## K2WF7 in C2221
r2SCAN+U results
calculated lowest direct bandgap: 1.96 eV

## CuIrS3 in Pmma
r2SCAN results
average volume per atom: 16.9 Å³/atom

## Lu2CdSnO6 in Pm
r2SCANh results
net magnetization: 0.00 Bohr magnetons per atom

## Hf3Mn2 in I4/mmm
r2SCAN results
net magnetization: 0.00 Bohr magnetons per atom

## CuNb(BO3)2 in R-3
r2SCAN results
average volume per atom: 9.8 Å³/atom

## Nd(OH)3 in P63/m
r2SCAN+rVV10 results
remark: 4f levels left out
calculated electronic band gap: 4.20 eV

## Mg3Ni2Ga2O8 in C2/m
r2SCAN+U results
formation enthalpy: -2.23 eV per atom

## spinel Mg2VO4
r2SCAN results
net magnetization: 0.00 Bohr magnetons per atom

## KSb(AsO4)2 in P-3
HSE06 results
calculated lowest direct bandgap: 4.59 eV

## Cs3PbO3I in P63/m
mBJ results
calculated E_g^dir − E_g (mBJ): 0.00 eV

## SrNi3O6 in C2/m, double counting: following, kelvin: 600
PBEsol+DMFT at 600 K, paramagnetic results
E_g (DMFT, paramagnetic): 0.9 eV
largest long-lived local moment along one axis in paramagnetic DMFT: 1.8 μB
largest instantaneous local magnetic moment along one axis from DMFT: 1.84 μB

## FeF3 in R32, transition: Curie
r2SCAN+U fit to orders, Monte Carlo results
T_C (energy-mapping method): 365 K